Q: What does DFT (r2SCAN) give for MnGa4 in Im-3m?
A: The electrons per atom (filled shells, Mn 3d) is 6.0, the band centre from the Fermi level (filled shells, Mn 3d) is -2.50 eV, the electrons per atom (filled shells, Ga 4s) is 1.1, the band centre from the Fermi level (filled shells, Ga 4s) is -6.54 eV, the electrons per atom (filled shells, Ga 4p) is 2.0 and the band centre from the Fermi level (filled shells, Ga 4p) is -3.77 eV.